* bare Cu(111) substrate, ordered monolayer of the phosphonic acid C4H11O3P (R-PO(OH)2 → RPO3* + H2, R = butyl): optB88-vdW on rev-vdW-DF2 geometries (remark: not checked against measurements; a small difference, which magnifies errors) ΔE per added molecule (3.64 → 4.55 molecules/nm², ΔE < 0 favorable) -2.8 eV
* Al2O3(0001) (α phase, clean surface), ordered monolayer of the amine C12H27N (R-NH2 → RNH2*, R = dodecyl): rev-vdW-DF2 (remark: not checked against measurements; a small difference, which magnifies errors) ΔE per added molecule (2.56 → 3.41 molecules/nm², ΔE < 0 favorable) -2.3 eV, ΔE per added molecule (3.41 → 5.11 molecules/nm², ΔE < 0 favorable) -1.7 eV
* bare TiN(100), inhibitor layer of butylphosphonic acid (bound by BuPO3H2 → PC4H10O3* + ½ H2), 1.78 nm² cell: r2SCAN+rVV10 (remark: this method missed its lab check on layers' densities and losses; its electronic state is in doubt) reaction energy per newly adsorbed molecule as the surface density rises from 0 to 0.6 molecules/nm² -3.25 eV, reaction energy per newly adsorbed molecule as the surface density rises from 0.6 to 1.1 molecules/nm² -4.05 eV, reaction energy per newly adsorbed molecule as the surface density rises from 1.1 to 1.7 molecules/nm² -3.71 eV, reaction energy per newly adsorbed molecule as the surface density rises from 1.7 to 2.2 molecules/nm² -3.77 eV, reaction energy per newly adsorbed molecule as the surface density rises from 2.2 to 3.4 molecules/nm² -3.36 eV, reaction energy per newly adsorbed molecule as the surface density rises from 3.4 to 3.9 molecules/nm² -3.22 eV
* amorphous HfO2 with 6.7 OH per nm², inhibitor layer of isopropanol (bound by iPrOH + OH* → C3H7O* + H2O), 1.19 nm² cell: rev-vdW-DF2//r2SCAN+rVV10 (remark: r2SCAN+rVV10 missed its lab check on layers' densities and losses; one patch of a glass that a learned potential made) reaction energy per newly adsorbed molecule as the surface density rises from 0 to 0.8 molecules/nm² -0.16 eV, reaction energy per newly adsorbed molecule as the surface density rises from 0.8 to 1.7 molecules/nm² -0.22 eV, reaction energy per newly adsorbed molecule as the surface density rises from 1.7 to 2.5 molecules/nm² -0.18 eV, reaction energy per newly adsorbed molecule as the surface density rises from 2.5 to 3.3 molecules/nm² 0.13 eV, reaction energy per newly adsorbed molecule as the surface density rises from 3.3 to 4.2 molecules/nm² -0.05 eV